{"compound": "GaGe2Sb", "space_group": "I-42d", "method": "Boltzmann equation in r²SCAN+rVV10", "remark": "without scattering by electrons", "maximum-to-minimum directional phonon thermal conductivity ratio at 300 K from vdW-corrected r²SCAN": 1.05, "lowest directional κL at 300 K (r2SCAN+vdW) [W/m-K]": 20.43, "direction-averaged lattice contribution to the thermal conductivity at 300 K from Boltzmann transport theory at the r2SCAN level [W/m-K]": 21.16}
{"compound": "SnZnCu2Te3Se", "space_group": "Cm", "method": "Boltzmann equation in r²SCAN+rVV10", "remark": "without scattering by electrons", "maximum-to-minimum directional phonon thermal conductivity ratio at 300 K from vdW-corrected r²SCAN": 1.15, "lowest directional κL at 300 K (r2SCAN+vdW) [W/m-K]": 7.25, "direction-averaged lattice contribution to the thermal conductivity at 300 K from Boltzmann transport theory at the r2SCAN level [W/m-K]": 7.91}
{"compound": "CrSI", "space_group": "Pmmn", "method": "Boltzmann equation in r²SCAN+rVV10", "remark": "without scattering by spins", "maximum-to-minimum directional phonon thermal conductivity ratio at 300 K from vdW-corrected r²SCAN": 15.3, "smallest principal value of the lattice thermal conductivity tensor at 300 K from the Boltzmann transport equation with r²SCAN [W/m-K]": 0.98, "direction-averaged lattice contribution to the thermal conductivity at 300 K from Boltzmann transport theory at the r2SCAN level [W/m-K]": 9.00}
{"compound": "SrSbBr", "space_group": "P21/m", "method": "Boltzmann equation in r²SCAN+rVV10", "remark": "without scattering by electrons; metallic, and in good metals electrons carry most of the heat; the lattice part leaves out scattering by electrons, so may be too high", "maximum-to-minimum directional phonon thermal conductivity ratio at 300 K from vdW-corrected r²SCAN": 1.81, "lowest directional κL at 300 K (r2SCAN+vdW) [W/m-K]": 1.58, "direction-averaged lattice contribution to the thermal conductivity at 300 K from Boltzmann transport theory at the r2SCAN level [W/m-K]": 2.37}